[DFT-r2SCAN] Ir2PtGe4 (C2/m, No. 12): states at Fermi level with spin-orbit coupling = 0.25 per eV per atom
[DFT-r2SCAN] La8Rh2IrPt (P2/m, No. 10): states at Fermi level with spin-orbit coupling = 0.92 per eV per atom, cohesive energy with spin-orbit coupling = 5.06 eV/atom
[DFT-r2SCAN] LiThAlSi2 (I-4m2, No. 119): states at Fermi level with spin-orbit coupling = 0.31 per eV per atom
[DFT-r2SCAN] CaIr2GaP (P4/nmm, No. 129): states at Fermi level with spin-orbit coupling = 0.38 per eV per atom
[r2SCAN+rVV10] Ba4PbSeBr2 (P2/m, No. 10): states at Fermi level with spin-orbit coupling = 0.27 per eV per atom
[DFT-r2SCAN] PuWB4 (Pbam, No. 55): states at Fermi level with spin-orbit coupling = 0.44 per eV per atom
[DFT-r2SCAN] Nb2Ru3Pt3 (Pmmm, No. 47): states at Fermi level with spin-orbit coupling = 0.44 per eV per atom, cohesive energy with spin-orbit coupling = 6.34 eV/atom
[DFT-r2SCAN] Hf6Zn5Al (Immm, No. 71): states at Fermi level with spin-orbit coupling = 0.42 per eV per atom, cohesive energy with spin-orbit coupling = 4.16 eV/atom
[DFT-r2SCAN] Ta2Ni3Ir3 (Pmmm, No. 47): states at Fermi level with spin-orbit coupling = 0.41 per eV per atom, cohesive energy with spin-orbit coupling = 6.52 eV/atom
[DFT-r2SCAN] Th6AsP2S3 (C2/m, No. 12): states at Fermi level with spin-orbit coupling = 0.54 per eV per atom
[DFT-r2SCAN] Ba2Pd4PtSn3 (P-4m2, No. 115): states at Fermi level with spin-orbit coupling = 0.63 per eV per atom
[r2SCAN+rVV10] Ac2Ga2S (R-3m, No. 166): states at Fermi level with spin-orbit coupling = 0.36 per eV per atom